Simulation summary

NiAl (nickel monoaluminide) (Pm3̄m), vacancy-mediated migration of tungsten, substituting for Ni, as a complex with a vacant Ni site
functional: PBEsol on r2SCAN geometries
remark: not checked against measurements
binding energy of the solute–vacancy pair (positive values mean binding): 0.11 eV